Calculated properties

Formula  Symmetry  Case  Method  Remark  Result
Si2N2O with an amorphous structure  -  reaction Si-O + HBr → Si-Br + H-O of one molecule with one Si-O bond, at one 1.62 Å bond picked for a low transition state, with the attacked Si bonded to 2 O and 2 N, and the leaving O to 2 Si at an angle of 120° to the bond  transition-state theory on r2SCAN+rVV10  not checked against measurements; a learned potential made the glass; rough, as the saddle's unstable mode wasn't resolved; the attacked bond doesn't fully break; a higher saddle may lie on the way; no tunnelling or back reaction  log10 of the pre-exponential factor in s⁻¹ at 900 °C, including the zero-point contribution 12.2
a-InGaZnO4 (low density, 4.75 g/cc)  -  Ga atom (bonded to 4 O; 2.35 Å from the defect) at interstitial H (charge -1; as a hydroxyl; nearest metals Ga at 2.4 Å, Ga at 2.5 Å, Zn at 2.5 Å, Zn at 3.2 Å and In at 3.4 Å)  r2SCAN  such values missed their lab check; a learned potential made the glass; metals trap two of the electrons, and in HSE06 such forms are almost never as stable as charge +1; includes a lasting rearrangement of the glass  ⁷¹Ga quadrupole coupling C_Q (eQV_zz/h) 21.7 MHz; electric field gradient asymmetry parameter 0.10
P42/nmc tetragonal ZrO2, Sb on 12.5% of cation sites, compensating O vacancies on 3.12% of O sites  -  stress-free, one quasi-random Zr28Sb4O62 cell  HSE06  the same calculation in r2SCAN+rVV10 missed its lab check; the tetragonal cell is distorted, and is tetragonal only on average  tr(ε^S)/3 (static, relative) 35.3; ε_min^S (static, smallest principal value) 24.3; intermediate principal static κ at fixed strain 38.6; largest eigenvalue of the static dielectric tensor at fixed strain 43.1
hydroxylated α-Al2O3(0001) surface with 15.3 bridging OH groups per nm²  -  surface O atom (bonded to 2 Al, and to Hf of the adsorbate; accepting an H bond from O; level with the adsorbate-free surface's top heavy atom) beside the adsorbed product of the step O-Hf(NEtMe)3* + H2O → O-Hf(NEtMe)2(OH)* + HNEtMe (earlier: Hf(NEtMe)4 binds at O-H and loses NEtMe as HNEtMe), coverage 0.73 per nm²  r2SCAN on r2SCAN+rVV10 geometries  the product may have lower forms  net Bader charge of the oxygen atom in the ground state -1.51 e; final-state partial charge on O from Bader analysis, including the charge of the core hole -0.88 e
amorphous indium gallium oxide with an atomic In:Ga ratio of 2:1  -  In atom (bonded to 6 O at 2.14 to 2.45 Å), defect-free, quenched sample 2  LAK on r2SCAN geometries  such values missed their lab check, which had only other elements; a learned potential made the glass; the sign means little, as η is near 1  C_Q(¹¹⁵In) -175 MHz
gaseous Mo(NtBu)(NH2)  -  name: amido(tert-butylimido)molybdenum  ωB97X-D3(BJ)  -  ZPE 4.114 eV
wurtzite ZnO containing 16.7 at.% magnesium relative to total cations  -  (0001) film at +3% biaxial strain, one quasi-random Zn40Mg8O48 cell  r2SCAN  not checked against measurements  unit-cell dimension a 3.338 Å; c lattice parameter 5.015 Å
gas-phase reaction TiCp(OMe)3 → TiCpH(OMe)2 + HCHO  -  -  transition-state theory on CCSD(T)//PBE0-D3(BJ)  not checked against measurements  log10(k∞/s⁻¹) at 200 °C -12.8; log10(k∞/s⁻¹) at 300 °C -8.3; log10(k∞/s⁻¹) at 400 °C -5.1
Σ3 (111)[1-10] symmetric tilt grain boundary in bcc Ta  -  -  PBEsol  not checked against measurements; a lower structure may exist; may depend on the cell's size  W_sep (work of separation) 4.61 J m-2
antipolar orthorhombic (Pbca) Hf0.5Zr0.5O2 with Al on 12.5% of the cation sites, Ce on 6.25% of the cation sites and compensating vacancies on 3.12% of the O sites  -  stress-free, one quasi-random Hf13Zr13Al4Ce2O62 cell  PBEsol  not checked against measurements  min(a_pc, b_pc, c_pc) 5.011 Å; intermediate-length cell edge in the pseudocubic setting 5.050 Å; longest cell edge in the pseudocubic setting 5.197 Å
dihafnium silicide (Hf2Si)  I4/mcm  Hf vacancy  PBEsol + defect scattering theory  not checked against measurements  Tr(Δρ_0)/(3c) (c → 0) 92.6 μΩ cm per at.%
Rh(CH2CHCH2)2_ad → Rh(CH2CHCH2)(CH2CHCH)_ad + H_ad on RhSi(011) (MnP-type, Si-terminated, axes b < a < c)  -  -  optB88-vdW//rev-vdW-DF2  this method puts whole depositions too far uphill  Δ_rE for separately adsorbed species -0.11 eV
reaction of the H2PO4⁻ anion with Si(OH)2F–OSi(OH)3 (model compound for SiO2) that cleaves the Si–O linkage in water  -  3 further explicit waters, etchant at 1 mol/L, associative path  r2SCAN-D4/SMD//B3LYP-D4  this method missed its lab check; the change with temperature is unreliable  log10 of the per-bond transition state theory rate in s⁻¹ at 80 °C in 1 M etchant 4.8; log10 of the per-bond transition state theory rate in s⁻¹ at 160 °C in 1 M etchant 6.3
w-AlN(0001) capacitor (Ni(110) electrodes, shorted, V = 0)  -  8 cation planes thick, fcc Ni strained to fit the film, abrupt single-domain model, planes counted from the interface that the polarization points away from  r2SCAN+rVV10  not checked against measurements  DOS(E_F) of cation plane 7 0.0052 per eV per cation; DOS(E_F) of cation plane 8 0.015 per eV per cation
aqueous conversion of [MoO2(C3H5O3)(OH)(H2O)] (distorted octahedral, singlet, ligand bound by 1 alcohol O and 1 carboxyl O, protonated at carboxyl O) to [MoO(C3H4O3)(OH)2(H2O)] (octahedral, singlet, ligand bound by 1 alcohol O and 1 carboxyl O)  -  balanced by liquid water; ligand, in any protonation state: L-lactate  LC-ωPBE-D3(BJ)/SMD//B3LYP-D4 with no outer waters  not checked against measurements  standard Gibbs energy change at 25 °C 12.0 kJ mol⁻¹
bixbyite yttrium oxide  -  Al–H complex (Al_{Y}–H_{i}), in its lowest form at each charge  DD-r2SCAN  not checked against measurements  (2+/1+) level relative to the valence band maximum 1.41 eV; pressure coefficient of the energy separation from the VBM up to the (+2/+1) level -18 meV/GPa; pressure coefficient of the (+2/+1) transition level relative to the conduction band, as depth below the CBM 47 meV/GPa
a-SiCN:H with 21 at.% H (modeled as Si46N32C26H28)  -  one Ar atom, at one cell's lowest site, centred 2.54 Å from the nearest atom of the undisturbed glass, closest contact Ar to H 2.57 Å, at rest  r2SCAN+rVV10  the glass is a bond-switching model  net Bader charge of the argon atom -0.01 e; maximum host-atom displacement 0.04 Å; ΔE_strain of the amorphous host 0.00 eV
amorphous indium zinc oxide with an atomic In:Zn ratio of 1:5  -  Zn atom (bonded to 4 O; 3.96 Å from the defect) at an O vacancy holding one H (charge -1; as H on metal; the missing O was bonded to 4 Zn; nearest metals Zn at 1.8 Å, Zn at 1.9 Å, Zn at 2.2 Å, Zn at 2.8 Å and Zn at 3.4 Å)  LAK on r2SCAN geometries  such values missed their lab check; a learned potential made the glass; it may ionize in a larger cell; metals trap two of the electrons, and in HSE06 such forms are almost never as stable as charge +1  ⁶⁷Zn quadrupolar coupling constant C_Q -22.5 MHz
clean Al(111) surface  -  surface Al atom (bonded to 9 Al, and to Al of the adsorbate; 0.1 Å above the adsorbate-free surface's top heavy atom) beside intact adsorbed AlCl3, coverage 0.91 per nm²  PBEsol ΔSCF on r2SCAN+rVV10 geometries  its lab check passed, but had no case like this  Al 2p3/2 binding energy (referenced to the Fermi level, calibrated to one measured line) 72.49 eV; aluminum 2p3/2 core-electron binding energy shift (ΔCEBE) from the same level in the substrate -0.15 eV
fragmentation Ta(HCl)(NH2)Cl3(a) → Ta(NH2)Cl3(a) + HCl(a) on (10-11)-oriented ε-TaN with nitrogen termination  -  -  harmonic transition-state theory on optB88-vdW//rev-vdW-DF2  the same calculation in rev-vdW-DF2 missed its lab check on barriers; freeing the products takes more than this barrier; no saddle, and the path may rise further; a reactant or product has no intact minimum  log10 k_f(200 °C) in s⁻¹ 12.3; log10 k_f(300 °C) in s⁻¹ 12.3; log10 k_f(400 °C) in s⁻¹ 12.3
a-SiO2 with an OH site density of 4.1 sites/nm²  -  reaction O-[C4H12NSi]* + MoCl5 → O-MoCl4* + [C4H12NSi]Cl at a full inhibitor layer of bis(dimethylamino)dimethylsilane (bound by SiMe2(NMe2)2 + H* → SiC4H12N* + C2H7N; 2.1 per nm²), less one molecule per cell,, 1.45 nm² cell  r2SCAN+rVV10  one patch of a glass that a learned potential made; the reference layer relaxed to a lower form; the slab has a lower form  reacting Si···Cl separation at the transition state 2.32 Å; reacting Mo···O separation at the transition state 2.28 Å; reacting Si···O separation at the transition state 2.08 Å; reacting Mo···Cl separation at the transition state 2.51 Å
scission of surface-bound CH2CNC into surface-bound CH2C and CN on Ru(0001)  -  -  harmonic transition-state theory on RPBE//rev-vdW-DF2  -  log10 k_f(200 °C) in s⁻¹ 9.2; log10 k_f(300 °C) in s⁻¹ 10.0; log10 k_f(400 °C) in s⁻¹ 10.5; log10 of the reverse rate coefficient in s⁻¹ per surface site at 300 °C, for unit coverages of the reacting species 1.6
solid Sc(C5Me5)(C4H14NSi2)2 (C4H14NSi2 has SMILES C[SiH](C)[N-][SiH](C)C)  -  molecular crystal, space group P-1, 2 formula units per primitive cell, an ordered model of a disordered crystal  rev-vdW-DF2  -  dens. 1.132 g/cm3
amorphous In2O3  -  In atom (neighbours O at 2.05, 2.13, 2.19 and 2.20 Å; H at 1.88 Å; nearest metal In at 3.32 Å; 1.88 Å from the defect) at an O vacancy holding one H (charge +1; as H on metal; the missing O was bonded to 3 In; nearest metals In at 2.2 Å, In at 2.2 Å, In at 2.3 Å, In at 3.8 Å and In at 3.8 Å)  r2SCAN  not checked against measurements; a learned potential made the glass; without the cell's charged background, about 0.2 eV higher per unit of positive charge; with the core hole its sign may differ  In 1s XPS binding energy shift (initial-state approximation) referenced to the mean of all In sites in the defect-free film 0.45 eV; change in the atom's initial-state In 1s binding energy on introducing the defect 0.35 eV